First-principles data

r2SCAN+rVV10 predicts that the reaction CH3* + H* → CH4(g) (recombinative desorption) at two neighbouring rebonded atoms at a step's foot (Ge-CH3 and Ge-H) on otherwise H-terminated Si(001)-(2×1) with rebonded SB steps (4.73 nm² cell) (remark: a state with two lone dangling bonds may have a lower, spin-polarized form) has a zero-point vibrational contribution to the energy of reaction to the separated products of 0.01 eV.

r2SCAN+rVV10 gives the reaction Ge2H5* → GeH* + GeH4(g) (elimination from an adsorbed fragment; the group's GeH3 leaves with one of its own H atoms) at the two atoms of one dimer (Si-Ge2H5 and Si-H) on hydrogen-passivated (2×1) reconstruction of the silicon (001) surface, outside the reaction site (2.36 nm² cell) a zero-point vibrational contribution to the energy of reaction to the separated products of -0.06 eV.

r2SCAN+rVV10 predicts that the reaction SiH2(g) → SiH2* (addition to dangling bonds; the Si atom bridges the two sites) at an atom of a step's edge and a top atom bonded to it (bare C and bare Si) on bilayer-stepped 4H-SiC(0001), otherwise H-saturated (2.62 nm² cell) (remark: a structure isn't fully relaxed) has a ZPE(product) − ZPE(separated reactants) of 0.19 eV.

r2SCAN+rVV10 gives the reaction GeH2(g) → GeH2* (addition to dangling bonds; the Ge atom bridges the two sites) at two bonded surface atoms (bare Ge and bare Ge) on H/Ge(110) surface, H-covered everywhere but the reaction site (1.36 nm² cell) a ZPE(product) − ZPE(separated reactants) of 0.14 eV.